With r²SCAN+DMFT at 600 K with a fixed double counting, paramagnetic, with an assumed rate for phonons, we obtain for LiNi$_7$O$_8$ (Fm$\bar{3}$m) (double counting: fixed, bands: r2scan, kelvin: 600) a DMFT resistivity in the paramagnetic state at 600 K of 442 μΩ-cm.
With r²SCAN+DMFT at 600 K with a fixed double counting, paramagnetic, with an assumed rate for phonons, we obtain for TiMnGe (P$\bar{6}$2m) (double counting: fixed, bands: r2scan, kelvin: 600) (remark: with mostly assumed scattering) a DMFT resistivity in the paramagnetic state at 600 K of 192 μΩ-cm and a Seebeck coefficient S of the paramagnetic phase at T = 600 K from DMFT of -16 μV K⁻¹.
With r²SCAN+DMFT at 600 K with a fixed double counting, paramagnetic, with an assumed rate for phonons, we obtain for RuVO4 (Pc) (double counting: fixed, bands: r2scan, kelvin: 600) (remark: with mostly assumed scattering) a DMFT resistivity in the paramagnetic state at 600 K of 287 μΩ-cm.
With r²SCAN+DMFT at 600 K with J = 0.85 eV and a fixed double counting, paramagnetic, with an assumed rate for phonons, we obtain for VPt3 (P63/mmc) (j: 0.85, double counting: fixed, bands: r2scan, kelvin: 600) (remark: with mostly assumed scattering) a DMFT resistivity in the paramagnetic state at 600 K of 61 μΩ-cm.
With r²SCAN+DMFT at 600 K with J = 1 eV and a fixed double counting, paramagnetic, with an assumed rate for phonons, we obtain for Fe$_3$Rh$_2$Ir$_3$ (P4/mmm) (j: 1.0, double counting: fixed, bands: r2scan, kelvin: 600) a DMFT resistivity in the paramagnetic state at 600 K of 33 μΩ-cm and a Seebeck coefficient S of the paramagnetic phase at T = 600 K from DMFT of 0.0 μV K⁻¹.
Calculations on Mg$_2$MnCu$_3$Sb$_3$ (Imm2) (double counting: following, bands: r2scan, kelvin: 600) with r²SCAN+DMFT at 600 K, paramagnetic, with an assumed rate for phonons (remark: with mostly assumed scattering) yield a DMFT resistivity in the paramagnetic state at 600 K of 2531 μΩ-cm and a Seebeck coefficient S of the paramagnetic phase at T = 600 K from DMFT of -13 μV K⁻¹.
Calculations on Ca$_2$CuN$_2$ (I4/mmm) (double counting: fixed, bands: r2scan, kelvin: 600) with r²SCAN+DMFT at 600 K with a fixed double counting, paramagnetic, with an assumed rate for phonons (remark: with mostly assumed scattering) yield a DMFT resistivity in the paramagnetic state at 600 K of 108 μΩ-cm and a Seebeck coefficient S of the paramagnetic phase at T = 600 K from DMFT of -9 μV K⁻¹.
Calculations on V$_{13}$O$_{16}$ (I$\bar{4}$3m) (double counting: fixed, bands: r2scan, kelvin: 600) with r²SCAN+DMFT at 600 K with a fixed double counting, paramagnetic, with an assumed rate for phonons yield a DMFT resistivity in the paramagnetic state at 600 K of 421 μΩ-cm and a Seebeck coefficient S of the paramagnetic phase at T = 600 K from DMFT of 72 μV K⁻¹.